freestanding (101)-oriented Hf0.5Zr0.5O2 thin film 8 cation layers thick, cut from the ferroelectric orthorhombic Pca2_1 phase, polarization along c, alternating Hf and Zr planes, 1 O per 37 Å² cell on each surface replaced by 2 Cl each
functional: PBEsol on r²SCAN+rVV10 geometries
remark: not checked against measurements; it may have no barrier to the lower form; only metastable
E_vac(P+ face) − E_vac(P− face): -1.62 eV